Compound & System & Method & Remark & Result \\
\hline
In$_{2}$O$_{3}$ in the Ia-3 structure with 3.12% substitution of In by Hf (9.5×10²⁰ cm⁻³) & ordered array of neutral impurities, 6 nearest-neighbor O, pure host's r2SCAN lattice, local symmetry 2, spin-orbit coupling neglected & LAK on r2SCAN geometries & not checked against measurements; another form is close in energy, and other methods may prefer it & E$_{F}$ − E$_{C}$ 1.137 eV \\
Ir(111) with one fcc-bound O atom per four top-layer Ir atoms (2×2 periodicity) & surface O atom (bonded to Ir, and to Ta of the adsorbate; 0.8 Å above the adsorbate-free surface's top heavy atom) beside reacted TaCl5 (split into Cl4Ta (on Ir and O) and Cl (on Ir)), adsorbed at a surface density of 0.98 × 10¹⁴ per cm² & r2SCAN on r2SCAN+rVV10 geometries & other products may be lower & ground-state Bader charge of O -0.91 e; Bader charge of O with the core hole (hole charge included) -0.63 e \\